- SrSi2 (P4332), (001) surface, 9.7 Å film: PBEsol vacuum work function 3.6 eV
- Zr-Li compound ZrLi (P4/nmm, #129), (100) surface, 7.5 Å thick: LDA vacuum work function 3.2 eV